Q: What does r²SCAN give for In13Pd6Yb2 (C2/m)?
A: The ε_2 at 3 eV excluding the intraband (Drude) term is 10 and the ε_2 at 5 eV excluding the intraband (Drude) term is 5.9.

Task: estimate the r²SCAN result for Li4MnSe8U3 (R-3m).
Answer: average Li Bader charge 0.91 e, average Mn Bader charge 1.20 e, average U Bader charge 1.86 e and average Se Bader charge -1.30 e

Task: estimate the r²SCAN result for BaGe2Mg2Sr (P4mm).
Answer: ε_2 at 3 eV excluding the intraband (Drude) term 14 and ε_2 at 5 eV excluding the intraband (Drude) term 5.0

Q: What does r²SCAN give for MgCu4Si2 (R-3m)?
A: The plasma frequency is 6.93 eV, the rms Fermi velocity ⟨v_F²⟩^(1/2) is 9.07 ×10⁵ m/s, the ρλ is 9.69 ×10⁻¹⁶ Ω m², the lowest plasma frequency ω_p is 6.39 eV, the max. plasma freq. is 7.18 eV and the product of resistivity and electron mean free path along the most favourable axis is 9.28 ×10⁻¹⁶ Ω m².